Computed values

amorphous SiO2 with 2.1 OSiMe3 and 2.1 OH per nm², C atom (in C6H10; bonded to 3 H and C; one of 2 alike) of reacted 3-hexyne (turned into C7H13 (with CH3 from the slab, on Si)), coverage 0.69 per nm² | r2SCAN+rVV10 (remark: one small patch, and a learned potential made the glass; the surface is metastable, as it has a lower form; other products may be lower) | bond length C-H 1.09 Å | bond length C-C 1.53 Å | height above the adsorbate-free surface's top heavy atom 0.8 Å